DFT results

HSE06-D3(BJ)//r2SCAN+rVV10 run on amorphous HfO2 with 6.7 OH per nm², inhibitor layer of 1,2-ethanedithiol (bound by ethanedithiol + OH* → C2H5S2* + H2O), 1.19 nm² cell (remark: r2SCAN+rVV10 missed its lab check on layers' densities and losses; one patch of a glass that a learned potential made; the full layer is unfavourable at 200 °C and 100 Pa) finished: reaction energy per added molecule (from 2.5 to 3.3 per nm²) = -0.06 eV, reaction energy per added molecule (from 3.3 to 4.2 per nm²) = 0.44 eV
optB88-vdW on rev-vdW-DF2 geometries run on pristine Ru(0001), ordered monolayer of the phosphonic acid C6H7O3P (R-PO(OH)2 → RPO3H* + ½ H2, R = phenyl) (remark: not checked against measurements; a small difference, which magnifies errors) finished: reaction energy per added molecule (on going from 3.17 to 3.97 per nm², negative if favourable) = -3.4 eV, reaction energy per added molecule (on going from 3.97 to 4.54 per nm², negative if favourable) = -2.6 eV
rev-vdW-DF2 run on anatase-type TiO2 with a clean exposed (101) plane, ordered monolayer of the thiol C10H5F17S (R-SH → RS* + H*, R = 1H,1H,2H,2H-perfluorodecyl, H* on a surface anion) (remark: not checked against measurements; a small difference, which magnifies errors; at one density or more, protons moved, so the layer isn't quite the equation's product) finished: reaction energy per added molecule (on going from 2.07 to 2.58 per nm², negative if favourable) = -1.7 eV, reaction energy per added molecule (on going from 2.58 to 3.45 per nm², negative if favourable) = -1.1 eV
optB88-vdW//r2SCAN+rVV10 run on bare Cu(111) surface, inhibitor layer of CF3COOH (bound by CF3COOH → C2O2F3* + ½ H2), 1.48 nm² of surface per supercell (remark: r2SCAN+rVV10 missed its lab check on layers' densities and losses) finished: reaction energy per added molecule (from 0 to 0.7 per nm²) = -0.74 eV, reaction energy per added molecule (from 0.7 to 1.3 per nm²) = -0.83 eV, reaction energy per added molecule (from 1.3 to 2 per nm²) = -0.83 eV, reaction energy per added molecule (from 2 to 2.7 per nm²) = -0.83 eV, reaction energy per added molecule (from 2.7 to 3.4 per nm²) = -0.87 eV, reaction energy per added molecule (from 3.4 to 4 per nm²) = -0.96 eV
r2SCAN+rVV10 run on OH-terminated a-MoO3 (4.1 OH/nm²) as a model for molybdenum native oxide, inhibitor layer of pyridine (bound by pyridine → C5H4N* + H*), 1.46 nm² of surface per supercell (remark: this method missed its lab check on layers' densities and losses; its electronic state is in doubt; not fully relaxed; one more molecule would fit; one patch of a glass that a learned potential made; sensitive to the site; some protons have moved; this layer may not form) finished: reaction energy per added molecule (from 1.4 to 2 per nm²) = -0.87 eV, reaction energy per added molecule (from 2 to 2.7 per nm²) = -0.34 eV
r2SCAN+rVV10 on rev-vdW-DF2 geometries run on clean monoclinic WO3(001), ordered monolayer of the phosphonic acid C18H39O3P (R-PO(OH)2 → RPO3H* + H*, R = octadecyl, H* on a surface anion) (remark: not checked against measurements; a small difference, which magnifies errors; at one density or more, protons moved, so the layer isn't quite the equation's product) finished: reaction energy per added molecule (on going from 1.84 to 3.69 per nm², negative if favourable) = -3.5 eV
rev-vdW-DF2 run on bare TiN(100), ordered monolayer of the carboxylic acid C9H18O2 (R-COOH → RCOO* + ½ H2, R = octyl) (remark: not checked against measurements; a small difference, which magnifies errors) finished: reaction energy per added molecule (on going from 3.20 to 3.74 per nm², negative if favourable) = -3.6 eV, reaction energy per added molecule (on going from 3.74 to 4.48 per nm², negative if favourable) = -3.0 eV
optB88-vdW//r2SCAN+rVV10 run on methylated a-SiO2 slab modeling SiOCH, bearing 2.8 Si-CH3 groups and 1.4 OH groups per nm², inhibitor layer of pivalic acid (bound by tBuCOOH + OH* → C5H9O2* + H2O), 1.45 nm² of surface per supercell (remark: r2SCAN+rVV10 missed its lab check on layers' densities and losses; another form might fill its gaps; one patch of a glass that a learned potential made; the slab may have a lower form; this layer may not form) finished: reaction energy per added molecule (from 0 to 0.7 per nm²) = -0.24 eV, reaction energy per added molecule (from 0.7 to 1.4 per nm²) = 0.36 eV